Simulation summary

bixbyite In2O3 (space group Ia-3), Ru on In's site, S6-symmetric In site, charge +2, 3 unpaired electrons
functional: GGA-PBEsol
distance from Ru to O (the 6 nearest O): 1.98 Å
stretching force constant between Ru and O (the 6 nearest O): 6.8 eV/Å²